Calculated properties

## substrate-free 1L-GaS with one adsorbed Bi atom
r2SCAN+rVV10 results
remark: such values missed their lab check
transition level ε(0/-1) measured from the VBM: 2.98 eV
transition level ε(0/-1) measured down from the CBM: -0.18 eV
ε(0/-1) vs. vacuum: -3.51 eV

## monoclinic ZrO2 (P21/c), Rh on Zr's site, net spin 1 μB at charge -4 and 0 μB at charge -5, in a metastable form at charge -5
DD-r2SCAN results
remark: one charge is never the lowest (negative U); it has rearranged away from the named sites
transition level ε(-4/-5) measured from the VBM: 5.59 eV
transition level ε(-4/-5) measured down from the CBM: 0.42 eV

## vacancy of P beside a vacancy of P across the layer in free-standing monolayer phosphorene
r2SCAN+rVV10 + spin-orbit coupling results
remark: such values missed their lab check
transition level ε(0/-1) measured from the VBM: 1.38 eV
transition level ε(0/-1) measured down from the CBM: -0.35 eV
ε(0/-1) vs. vacuum: -3.82 eV

## 4H-CSi, Cl interstitial (Cl_i)
G0W0@r2SCAN + r2SCAN relaxation energies results
remark: a lower state may be missing; a charge may not be stable; the host's gap may be too narrow; not converged with the cell's size; not checked against measurements
transition level ε(0/-1) measured from the VBM: 3.06 eV

## diamond cubic Si, Os interstitial (Os_i), net spin 1 μB at charge +1 and 2 μB at charge 0
HSE06 results
transition level ε(+1/0) measured from the VBM: 0.35 eV
transition level ε(+1/0) measured down from the CBM: 0.79 eV
measured: Si (Fd-3m): defect level above the valence band = 0.3 eV (for Os, donor, probably interstitial)

## CaF2 (Fm-3m), Sb incorporated on the Ca sublattice (Sb_Ca)
r2SCAN with HSE06 band edges results
remark: the host's gap may be too narrow
transition level ε(+1/-1) measured from the VBM: 6.81 eV
transition level ε(+1/-1) measured down from the CBM: 2.64 eV
transition level ε(-1/-2) measured from the VBM: 7.33 eV
transition level ε(-1/-2) measured down from the CBM: 2.11 eV

## excess Mo atom in non-crystalline La2O3, mean over cells' lowest sites
DD-PBE0 on r2SCAN geometries results
remark: not checked against measurements; a learned potential made the glass; this method may prefer other sites
transition level ε(+6/+5) measured from the VBM: 2.34 eV
transition level ε(+5/+4) measured from the VBM: 2.86 eV
transition level ε(+4/+3) measured from the VBM: 3.17 eV

## wurtzite AlN (P6_3mc), N-site vacancy (V_N), net spin 1 μB at charge 0 and 0 μB at charge -1
DD-r2SCAN results
remark: the spin is unsure
transition level ε(0/-1) measured from the VBM: 5.46 eV
transition level ε(0/-1) measured down from the CBM: 1.19 eV

## wurtzite OZn (P6_3mc), N incorporated on the O sublattice (N_O)
DD-RSH-CAM results
remark: the host's gap may be too wide; this method missed its lab check
transition level ε(+1/0) measured from the VBM: 1.56 eV
transition level ε(+1/0) measured down from the CBM: 2.38 eV
transition level ε(0/-1) measured from the VBM: 2.52 eV
transition level ε(0/-1) measured down from the CBM: 1.42 eV
measured: OZn (P63mc): defect level above the valence band = 1.45 eV (single crystal, for N, deep acceptor, N on O site, charge transition level, excitation photoluminescence)

## InGaZnO4 (P2/m), N on O's site next to Si on Ga's site, with its cations ordered, in its lowest form at each charge
r2SCAN results
remark: one charge would lose its carrier to a band; not checked against measurements
transition level ε(+2/+1) measured from the VBM: -0.53 eV
shift per unit pressure of the (+2/+1) defect level measured from the valence band edge, ET − EV: -34 meV/GPa
rate of change with pressure of EC − ET for the (+2/+1) level: 54 meV/GPa

## wurtzite GaN (P6_3mc), Ga-site vacancy (V_Ga), net spin 0 μB at charge +1 and 1 μB at charge 0, in a metastable form at charge 0
DD-r2SCAN results
remark: the spin is unsure; may be a broken-symmetry spin state
transition level ε(+1/0) measured from the VBM: 1.09 eV
transition level ε(+1/0) measured down from the CBM: 2.60 eV

## α-quartz O2Si, Na interstitial (Na_i), net spin 0 μB at charge +1 and 1 μB at charge 0
HSE06 results
remark: one charge is never the lowest (negative U)
transition level ε(+1/0) measured from the VBM: 7.41 eV
transition level ε(+1/0) measured down from the CBM: 0.42 eV